First-principles data

Task: estimate the PBE0-D3(BJ)//ωB97X-D3(BJ) result for the dipolar dissociation (DD) channel e⁻ + SiHF2Br → Br⁻ + [SiHF2]⁺ + e⁻ (gas phase) (remark: not checked against measurements).
Answer: thermochemical onset at 0 K 9.39 eV

Q: What does ωB97M-V/SMD//B3LYP-D4 give for H2O + As(OH)2(OAs(OH)2) → 2 As(OH)3 (aqueous) (1 M in pure H2O, no dissociation, no explicit solvent waters) (remark: checked against only a few measurements)?
A: The Gibbs free energy change for the reaction at 25 °C is -12.7 kJ/mol and the electronic reaction energy is 17.9 kJ/mol.

Task: estimate the PBE0-D3(BJ)//ωB97X-D3(BJ) result for the gas-phase dissociation W(vinyl)Cl5 → W(vinyl)Cl4 + Cl (remark: not checked against measurements).
Answer: bond strength (BDE, 0 K) 1.94 eV

Q: What does harmonic transition-state theory on optB88-vdW//rev-vdW-DF2 give for CH3OH(ads) → CH2OH(ads) + H(ads) on CoAl(110) with mixed Al/Co termination (remark: the same calculation in rev-vdW-DF2 missed its lab check on barriers)?
A: The log10(k_f/s⁻¹) at 200 °C is 5.1, the log10(k_f/s⁻¹) at 300 °C is 6.3, the log10(k_f/s⁻¹) at 400 °C is 7.1, the log10 of the site-normalized backward rate constant in s⁻¹ at unit coverages, 300 °C is 3.7 and the log10 of the reactive uptake coefficient per gas-surface collision at T = 300 °C is -4.2.

Task: estimate the HISS result for interstitial fluorine in amorphous indium gallium zinc oxide (In:Ga:Zn = 5:1:3) (fluoride when the charge is -1, with F bonds of 2.23 Å to In, 2.24 Å to Zn and 2.26 Å to a second In, Fermi level at the CB minimum, μ_F taken from ½F2) (remark: a learned potential made the glass; not checked against measurements; one site in one model).
Answer: E^f (q = -1) -3.62 eV

Q: What does LAK on r2SCAN geometries give for an O atom (neighbours Zn at 1.98 Å (which has 4 O), In at 2.12 Å (4 O), In at 2.12 Å (6 O), In at 2.35 Å (5 O); 3.92 Å from the defect) at interstitial H (charge -1; as H on metal; nearest metals In at 1.8 Å, In at 1.9 Å, Zn at 2.2 Å, Zn at 2.9 Å and Zn at 3.2 Å) in a-InGaZnO (In:Ga:Zn = 1:1:2) (remark: such values missed their lab check; a learned potential made the glass; usually not the lowest form at this charge; includes a lasting rearrangement of the glass; the sign means little, as η is near 1)?
A: The ¹⁷O NMR quadrupolar coupling parameter C_Q is 2.41 MHz and the EFG asymmetry parameter η is 1.

Task: estimate the detailed balance with unit sticking on r2SCAN+rVV10//rev-vdW-DF2 result for Al(C2H5)Cl2 adsorbed on the Al/Sc-terminated Al3Sc(111) surface (remark: the same calculation in rev-vdW-DF2 missed its lab check on binding energies).
Answer: log10 of the desorption rate constant in s⁻¹ at 200 °C -1.9, log10 of the desorption rate constant in s⁻¹ at 300 °C 1.4 and log10 of the desorption rate constant in s⁻¹ at 400 °C 3.7

Q: What does r2SCAN-D4//PBE0-D3(BJ) give for the gas-phase reaction GeMe3(OEt) → GeHMe3 + MeCHO (remark: not checked against measurements)?
A: The enthalpy of activation, ΔH‡, at T = 298 K for one step is 238.6 kJ/mol.

Task: estimate the ωB97M-V//r2SCAN+rVV10 result for 1,3-dimethylimidazol-2-ylidene adsorbed on amorphous Si3N4 with 4.3 NH2 and 4.3 NH per nm² (coverage 0.86 per nm², intact) (remark: not checked against measurements; one small patch, and a learned potential made the glass; the surface is metastable, as it has a lower form).
Answer: binding energy to the surface (negative if bound) -0.94 eV

Task: estimate the HSE06 ΔSCF result for an O atom (bonded to 3 Zn at 1.90 to 2.03 Å and 1 Hf at 2.42 Å; 2.6 Å from the defect's centre; 1.2 Å into the amorphous InGaZn4O7 from the interface) at an O vacancy with added NH (charge 0; 1.2 Å into the amorphous InGaZn4O7 from the interface) in a stack of amorphous HfO2 on amorphous InGaZn4O7 (remark: atoms' shifts narrowly missed their lab check; one small model of the interface).
Answer: O 1s core-level shift relative to the same atom in the defect-free structure -0.05 eV

Q: What does r2SCAN+rVV10 give for rock salt AlN with Sc on 16.7% of the cation sites (stress-free, one quasi-random Al40Sc8N48 cell) (remark: this method missed its lab check)?
A: The ΔE relative to wurtzite is 206.4 meV per formula unit.

Task: estimate the HSE06-D3(BJ)//r2SCAN+rVV10 with a ωB97M-V cluster correction result for the reaction Si4H10(g) → Si2H5* + Si2H5* (dissociative adsorption) at two bonded surface atoms (bare Ge and bare Ge) on otherwise H-saturated Ge(110) (A = 1.36 nm² per surface cell) (remark: not checked against measurements).
Answer: ΔE_ads before reaction (negative if bound) -0.80 eV and E_rxn (product vs. separated reactants) -2.35 eV

Task: estimate the rev-vdW-DF2//r2SCAN+rVV10 result for the reaction ZnBr* + F* → Zn vacancy + ZnFBr(g) at a top Zn atom (originally bonded to 4 F and 1 O) on fluorinated wurtzite ZnO(10-10), with 11.9 F per nm² (1.34 nm² cell) (remark: not checked against measurements; the surface is metastable, as it has a lower form).
Answer: desorption energy (E_des) of the etch product 2.16 eV

Task: estimate the GGA-PBEsol result for tetragonal (P42/nmc) Hf0.5Zr0.5O2 with Y on 6.25% of the cation sites and compensating vacancies on 1.56% of the O sites (clamped to the polar phase's (111) plane at -1% biaxial strain, in its own lowest orientation, one quasi-random Hf15Zr15Y2O63 cell) (remark: not checked against measurements; the tetragonal cell is distorted, and is tetragonal only on average).
Answer: mean high-frequency relative permittivity 5.28

Q: What does RPBE on r2SCAN geometries give for a copper-for-carbon substitution in TaC (Fm-3m, cubic) (Δμ_i ≤ 0 and vacancy E_f ≥ 0 as the only bounds on the rich limits, no limits from other compounds) (remark: not checked against measurements)?
A: The heat of solution of bulk copper at the Ta-rich limit is 2.84 eV and the heat of solution of bulk copper at the C-rich limit is 3.25 eV.

Task: estimate the CCSD(T)//ωB97X-D3(BJ) result for the polar dissociation of an isolated RhF2(NH2) molecule to RhF2⁻ and NH2⁺ by electron impact (remark: not checked against measurements; a ground state's spin is unsure).
Answer: thermochemical onset at 0 K 10.36 eV

Task: estimate the HSE06 result for a phosphorus-for-silicon substitution in alpha-quartz SiO2 (P3_221, trigonal) (remark: the host's gap may be too narrow; this method missed its lab check).
Answer: (−/+) transition level above the valence band 5.88 eV and (−/+) transition level below the conduction band 1.94 eV

Q: What does HSE06 on r2SCAN geometries give for the 30° Shockley partial in BAs (F-43m) (Burgers vector 1/6⟨112⟩, line along ⟨110⟩, glide plane (111), core structure: shuffle set, without the glide set's core column, dipole array with cores 16 Å apart) (remark: the same calculation in r2SCAN missed its lab check; the structures' cores lie at unlike spacings)?
A: The average excess core energy per unit length of the As and B cores over the most stable r2SCAN structure is 0.688 eV/Å.

Q: What does LDA give for anatase TiO2 ((001) film clamped to the lattice of CaRuO3, space group I41/amd) (remark: not checked against measurements)?
A: The strain energy with respect to the stress-free structure is 4.0 meV per formula unit, the mean in-plane stress σ_∥ (tension positive) is 2.4 GPa and the misfit strain u_m (biaxial, u_m > 0 for tension) is 0.80 %.

Task: estimate the rev-vdW-DF2 result for CCHCHCHC adsorbed on Mo(110) precovered with 10.7 O per nm² (1.12 nm² cell) (remark: the layer rearranges into a higher form than its reference, and a lower one may exist; the layer has a lower arrangement that the search missed).
Answer: minimum adsorbate–surface C–Mo distance 2.11 Å, largest C-C bond length inside the adsorbate 1.43 Å and largest C-H bond length inside the adsorbate 1.10 Å

Q: What does HSE06 give for manganese atom replacing tungsten next to a missing sulfur atom in a free-standing 2H-WS2 monolayer (remark: such values missed their lab check)?
A: The (2−/−) double acceptor level above the valence band is 2.65 eV, the (2−/−) double acceptor level below the conduction band is -0.29 eV and the (-1/-2) charge transition level relative to the vacuum level is -3.46 eV.

Task: estimate the RPBE on rescaled r2SCAN geometries result for the Al_Cu-H_i pair in Cu (Fm-3m, cubic) (cell with 108 lattice sites, defect–defect distance 3.14 Å, 3 bridging host atoms, H 6-fold coordinated to Cu) (remark: not checked against measurements).
Answer: binding energy E_b (positive values indicate an attractive interaction) -0.008 eV

Task: estimate the optB88-vdW//rev-vdW-DF2 result for SiHBr/C54-TiSi2(111) (Si-terminated) (remark: the same calculation in rev-vdW-DF2 missed its lab check).
Answer: formation energy (gas-phase references: SiH4, HBr, H2) -1.33 eV

Q: What does HSE06 give for the complex formed by a substitutional platinum atom and a substitutional tin atom in Si (N↑ − N↓ equivalent to 0 μB at q = +2 and 1 μB at q = +1)?
A: The (+/2+) double donor level above the valence band is 0.04 eV and the (+/2+) double donor level below the conduction band is 1.10 eV.